Simulation summary

monoclinic Y6Ge2TeSe3 in C2, monoclinic
functional: LDA
remark: doubtful: it includes the strain energy of another functional's geometry
enthalpy of mixing ΔH_mix from the Immm end members Y3GeTe2 and Y3GeSe2: 12.07 meV atom⁻¹